DFT results

Crystal & Space group & Method & Remark & Formation enthalpy [eV/atom] \\
\hline
CdHgSe$_2$ & Imma & HSE06 & doubtful: it includes the strain energy of another functional's geometry & -0.36 \\